Crystal & Symmetry & Case & measured & Functional & Remark & Result \\
\hline
CuZnSe2 & R3m & -1% biaxial strain in the (0001) plane & - & GGA-PBE & - & cell volume per atom 22.0 Å3/atom \\
RbNiSO4 & P21 & - & - & r²SCAN & - & magnetization M 0.14 μB/atom \\
Zr3Sn3N8 & R-3m & - & - & GGA-PBEsol & - & ε(0) 25.0 \\
sodium chromite & C2/m & - & - & optB86b-vdW & - & highest spin magnetic moment among all atomic sites 2.749 μ_B \\
SiSn & R3m & - & - & HSE & - & theoretical minimum direct band gap 1.056 eV \\
PbSe & - & sheet, on the lattice of SnSe & - & r²SCAN & - & IP 4.21 eV \\
Pb3HfSn2S9 & Cmmm & - & - & GGA-PBE & doubtful: it includes the strain energy of another functional's geometry & formation enthalpy -0.40 eV/atom \\
WIr2Al & Fm-3m & - & - & GGA-PBE & - & electronic density of states near the Fermi level (within about 0.2 eV) 1.411 states/eV per atom; mean magnitude of the group velocity on the Fermi surface 2.567 10⁵ m/s \\
IrCo3 & P-6m2 & (0001) in-plane biaxial strain of +2%, no out-of-plane cell relaxation & - & revTPSS & - & electronic density of states near the Fermi level (within about 0.2 eV) 1.107 states/eV per atom; mean magnitude of the group velocity on the Fermi surface 2.830 10⁵ m/s; near-E_F spin polarization -25.21 %; highest spin magnetic moment among all atomic sites 1.771 μ_B \\
Cu3Ag3Sn2 & Pmm2 & - & - & MACE-MPA-0 (machine-learned potential) & - & cell volume per atom 17.1 Å3/atom \\
LuScSi2O7 & C2 & - & - & GGA-PBE & - & smallest first-neighbour distance of lutetium 2.179 angstrom; distance from lutetium to the furthest atom in its first coordination sphere 2.319 angstrom \\
GeSiO4 & Ima2 & at 3 GPa & - & GGA-PBEsol & - & electron effective mass m* 0.69 m₀ \\
24R-silicon carbide & - & - & SiC (phase not stated): electron mass 0.6 m_e & GFN1-xTB (tight binding) & - & electron effective mass m* 0.60 m₀ \\
Ta2ReMoS8 & Pmm2 & - & - & r2SCAN+D3(BJ) & - & cell volume per atom 18.5 Å3/atom \\
GeSb2Se2Te2 & - & freestanding sheet & - & RPBE & doubtful & CBM depth below vacuum 5.08 eV \\
Ta6CN2 & P312 & - & - & PET-OMAD-S (machine-learned potential) & - & Hill-averaged shear modulus G_H 133.5 GPa; VRH-averaged elastic modulus E 342.7 GPa; elastic constant C11 425.9 GPa; elastic constant C12 171.0 GPa; elastic constant C13 188.6 GPa; elastic constant C33 428.6 GPa \\
Mg5S4Te & R-3m & - & - & DFT-LDA & - & electronic density of states near the Fermi level (within about 0.2 eV) 0.054 states/eV per atom \\
CaCd2As2 & P-3m1 & using the CaCd2P2 cell parameters & - & GGA-PBE & - & theoretical minimum direct band gap 0.423 eV \\
Ru4GeSi3 & P21 & on the lattice of Co4GeSi3 & - & r²SCAN & - & theoretical minimum direct band gap 0.284 eV \\
Ca2ZrSnO6 & P4/mmm & - & - & GGA-PBEsol & - & ρ_calc 4.779 g cm⁻³; mean nearest-neighbour distance 2.185 angstrom; lattice parameter a 4.075 angstrom; lattice parameter c 8.080 angstrom; average Ca-site bond length (12 nearest neighbors) 2.873 angstrom \\
InGa3As4 & Amm2 & +1.5% biaxial strain parallel to (001) & In0.25Ga0.75As (alloy, F-43m): band gap 1.18 eV (film, strained on GaAs, optical measurement) & B3PW91 & - & theoretical band-gap energy 0.86 eV \\
Eu4Au7Sn9 & P-4m2 & - & - & PBE+U & - & formation enthalpy -0.52 eV/atom \\
InSi2NbO8 & I-4m2 & - & - & GGA-PBEsol & - & ρ_calc 5.101 g cm⁻³; mean nearest-neighbour distance 1.712 angstrom; lattice parameter a 6.531 angstrom; lattice parameter c 5.982 angstrom; average Nb-site bond length (8 nearest neighbors) 2.113 angstrom \\
Sn3Si3C2Ge4 & Pmm2 & - & - & r²SCAN & - & cell volume per atom 20.0 Å3/atom \\
Sn3N4 & P31c & - & - & MACE-MPA-0 (machine-learned potential) & - & elastic constant C44 38.04 GPa \\
SnSi3 & Pmma & - & - & GGA-PBE & - & ρ_calc 3.552 g cm⁻³; mean nearest-neighbour distance 2.440 angstrom; lattice parameter a 3.993 angstrom; b-axis length 4.084 angstrom; lattice parameter c 11.64 angstrom; average Sn-site bond length (4 nearest neighbors) 2.683 angstrom \\
InGaNSb & P3m1 & +0.5% biaxial strain in the (0001) plane & - & r²SCAN & doubtful & mean magnitude of the group velocity on the Fermi surface 4.349 10⁵ m/s \\
Ta5N6 & P63/mcm & - & - & PW91 & doubtful: it includes the strain energy of another functional's geometry & formation enthalpy -1.15 eV/atom \\
SiGe3O8 & C2 & +1% [010] uniaxial strain & - & GLLB-SC & - & theoretical band-gap energy 6.89 eV \\
HfSiN2O & Cc & - & - & GGA-PBEsol & - & formation enthalpy -1.95 eV/atom \\
zinc-blende ZnSe & F-43m & - & band gap 2.6 eV (300 K) & GW (G₀W₀@PBE) & - & theoretical minimum direct band gap 2.292 eV \\
W3VSi5 & Imm2 & - & - & GGA-PBEsol & - & electronic density of states near the Fermi level (within about 0.2 eV) 0.504 states/eV per atom; near-E_F spin polarization 38.07 %; highest spin magnetic moment among all atomic sites 0.730 μ_B \\